{"compound": "MgSn₄GeO₆", "system": "ultrathin sheet", "method": "DFT-PBEsol", "remark": "doubtful: the cell and its end members may not have kept one structure", "energy of mixing from MgSn5O6 and MgGe5O6 as such sheets [meV/atom]": 1.804}